{"formula": "LaPO", "sg": "Cmcm", "xc": "DFT-r2SCAN", "mean Bader basin volume V_Bader of La [Å3]": 19.3, "mean Bader basin volume V_Bader of P [Å3]": 24.6, "mean Bader basin volume V_Bader of O [Å3]": 13.1}
{"formula": "Zr2TiNi3PdAs4", "sg": "Pm", "xc": "DFT-r2SCAN", "mean Bader basin volume V_Bader of Zr [Å3]": 13.6, "mean Bader basin volume V_Bader of Ti [Å3]": 10.7, "mean Bader basin volume V_Bader of Ni [Å3]": 13.0, "mean Bader basin volume V_Bader of Pd [Å3]": 17.9, "mean Bader basin volume V_Bader of As [Å3]": 20.6}
{"formula": "CaHf(SO4)3", "sg": "R3c", "xc": "DFT-r2SCAN", "mean Bader basin volume V_Bader of Ca [Å3]": 12.2, "mean Bader basin volume V_Bader of Hf [Å3]": 10.1, "mean Bader basin volume V_Bader of S [Å3]": 3.4, "mean Bader basin volume V_Bader of O [Å3]": 17.0}
{"formula": "NaCl·2H2O", "sg": "P2_1/c", "xc": "r2SCAN+rVV10", "mean Bader basin volume V_Bader of Na [Å3]": 8.4, "mean Bader basin volume V_Bader of O [Å3]": 19.6, "mean Bader basin volume V_Bader of H [Å3]": 2.3, "mean Bader basin volume V_Bader of Cl [Å3]": 34.0}
{"formula": "Tl4CePu3S8 (thallium cerium plutonium sulfide)", "sg": "R-3m", "xc": "r2SCAN+rVV10", "mean Bader basin volume V_Bader of Tl [Å3]": 30.5, "mean Bader basin volume V_Bader of Ce [Å3]": 20.2, "mean Bader basin volume V_Bader of Pu [Å3]": 20.6, "mean Bader basin volume V_Bader of S [Å3]": 28.9}
{"formula": "NbV4W5 intermetallic", "sg": "P4/mmm", "xc": "DFT-r2SCAN", "mean Bader basin volume V_Bader of Nb [Å3]": 13.9, "mean Bader basin volume V_Bader of V [Å3]": 10.2, "mean Bader basin volume V_Bader of W [Å3]": 18.8}
{"formula": "BiIn2Se4 (bismuth indium selenide)", "sg": "Imma", "xc": "r2SCAN+rVV10", "mean Bader basin volume V_Bader of Bi [Å3]": 24.0, "mean Bader basin volume V_Bader of In [Å3]": 21.7, "mean Bader basin volume V_Bader of Se [Å3]": 34.2}
{"formula": "Sr2Cu7Al12 intermetallic", "sg": "P-3", "xc": "DFT-r2SCAN", "mean Bader basin volume V_Bader of Sr [Å3]": 17.8, "mean Bader basin volume V_Bader of Cu [Å3]": 25.3, "mean Bader basin volume V_Bader of Al [Å3]": 11.6}
{"formula": "Ca3LaPd8 intermetallic", "sg": "R3m", "xc": "DFT-r2SCAN", "mean Bader basin volume V_Bader of Ca [Å3]": 13.6, "mean Bader basin volume V_Bader of La [Å3]": 21.3, "mean Bader basin volume V_Bader of Pd [Å3]": 20.9}
{"formula": "In2UBr6 (indium uranium bromide)", "sg": "P2_1/c", "xc": "r2SCAN+U", "mean Bader basin volume V_Bader of In [Å3]": 32.3, "mean Bader basin volume V_Bader of U [Å3]": 20.1, "mean Bader basin volume V_Bader of Br [Å3]": 40.6}
{"formula": "raspite (lead tungsten oxide)", "xc": "DFT-r2SCAN", "mean Bader basin volume V_Bader of Pb [Å3]": 22.0, "mean Bader basin volume V_Bader of W [Å3]": 9.1, "mean Bader basin volume V_Bader of O [Å3]": 15.0}
{"formula": "Y2CuAu4Ga3 intermetallic", "sg": "P-4m2", "xc": "DFT-r2SCAN", "mean Bader basin volume V_Bader of Y [Å3]": 16.6, "mean Bader basin volume V_Bader of Cu [Å3]": 14.4, "mean Bader basin volume V_Bader of Au [Å3]": 24.9, "mean Bader basin volume V_Bader of Ga [Å3]": 15.3}